## amorphous oxide with a metal composition of In:Ga:Zn = 3:1:1, In atom (with a share of the trapped electrons; neighbours O at 2.06, 2.14 and 2.15 Å; nearest metal In at 2.80 Å; 5.17 Å from the defect) at interstitial H (charge -1; as a hydroxyl; nearest metals Zn at 2.3 Å, In at 2.4 Å, In at 2.5 Å, In at 3.0 Å and In at 3.2 Å)
r²SCAN results
remark: not checked against measurements; a learned potential made the glass; it may ionize in a larger cell; metals trap two of the electrons, and in HSE06 such forms are almost never as stable as charge +1; without the cell's charged background, about 0.2 eV higher per unit of positive charge; with the core hole its sign may differ
initial-state In 1s binding-energy shift (relative to its element's mean in the defect-free film): 0.07 eV
initial-state In 1s binding-energy shift (relative to the same atom without the defect): 0.10 eV

## SnS-type monolayer SnGeTe₂ with Ge and Te in the upper half and Sn and Te in the lower half, P1 structure, lowest found in a 2×2 supercell, polar-phase lattice parameters
r²SCAN+rVV10 results
remark: not checked against measurements; only roughly relaxed, and may have returned to the polar or another known form
energy relative to the polar form: 20.00 meV per 4-atom cell
magnitude of the electrostatic potential step across it: 0.30 V
thickness between its outer atomic planes: 2.98 Å

## amorphous gallium zinc oxide with an atomic Ga:Zn ratio of 5:1, Ga atom (bonded to 4 O; 2.15 Å from the defect) at an O vacancy (charge +2; the missing O was bonded to 2 Ga and 1 Zn; nearest metals Ga at 2.1 Å, Ga at 2.5 Å, Zn at 2.6 Å, Ga at 2.9 Å and Ga at 3.3 Å)
r²SCAN results
remark: not checked against measurements; a learned potential made the glass; includes a lasting rearrangement of the glass; without the cell's charged background, about 0.2 eV higher per unit of positive charge; with the core hole its sign may differ
initial-state Ga 1s binding-energy shift (relative to its element's mean in the defect-free film): -0.13 eV
initial-state Ga 1s binding-energy shift (relative to the same atom without the defect): 0.20 eV

## amorphous In-Ga-Zn oxide (In:Ga:Zn = 1:3:6), O atom (bonded to 1 In and 3 Zn; 2.70 Å from the defect) at an O vacancy (charge 0; the missing O was bonded to 3 In and 1 Zn; nearest metals In at 2.0 Å, Zn at 2.4 Å, In at 2.5 Å, In at 2.5 Å and In at 3.0 Å)
r²SCAN results
remark: such values missed their lab check; a learned potential made the glass; it may ionize in a larger cell
quadrupole coupling C_Q of ¹⁷O: -2.26 MHz
field-gradient asymmetry η: 0.72

## SiH₂Cl₂* → SiHCl₂* + H* on Co-precovered, Si-terminated CoSi₂(111) (5.4 Co/nm²), periodic surface cell of 1.12 square nanometres
harmonic transition-state theory on optB88-vdW//rev-vdW-DF2 results
remark: the same calculation in rev-vdW-DF2 missed its lab check on clean surfaces' barriers
log10 of the backward rate constant in s⁻¹ (300 °C, per site at unit coverages): 13.1
log10 of the reaction probability per collision from the gas (300 °C): 0.0

## glassy In₂O₃, O atom (bonded to 4 In; 3.18 Å from the defect) at an O vacancy holding one H (charge +1; as H on metal; the missing O was bonded to 4 In; nearest metals In at 2.2 Å, In at 2.3 Å, In at 2.3 Å, In at 2.6 Å and In at 3.9 Å)
LAK on r²SCAN geometries results
remark: such values missed their lab check; a learned potential made the glass; the sign means little, as η is near 1
quadrupole coupling C_Q of ¹⁷O: -2.87 MHz

## V_Si defect in the near-interface region of SiO₂-on-Si₀.₇₅Ge₀.₂₅(110) with Si₀.₇₅Ge₀.₂₅ pseudomorphically strained to Si, 8.7 Å from interface 1 on the Si₀.₇₅Ge₀.₂₅ side, site with 4 Si neighbors
HSE results
remark: one site in one model; the defect moves or rebonds away from this site; its rebonding leaves an atom further out short of a bond; this method missed its lab check
isotropic Si-29 hyperfine coupling of the atom with the most spin (charge state -3): -706.7 MHz

## a Si dangling bond (backed by two O and one Ge) near the interface of SiO2 on Ge(001), 1.1 Å into the amorphous SiO2 from interface 2, total charge 0, reaction: Si• + H2 → Si-H + H
LC-ωPBE results
remark: one path at one site in one model; the dangling bond's spin starts on another atom; the bonds that change differ from those named; the released atom ends up bonded, not free; the same calculation in HSE06 missed its lab check
energy of the initial state relative to the neutral dangling bond alone and H2 in the gas: -0.25 eV
energy of the transition state relative to the neutral dangling bond alone and H2 in the gas: 1.05 eV
energy of the final state relative to the neutral dangling bond alone and H2 in the gas: -0.42 eV